Simulation summary

Cs₃Li₃Sb₂ [R3̄m] by WC -> formation energy per atom -0.59 eV/atom
V₆WGe [Pm3̄] by PET-OMat-S (machine-learned potential) -> minimum optical phonon frequency ω_min at the Γ point (imaginary modes negative) 113.9 cm-1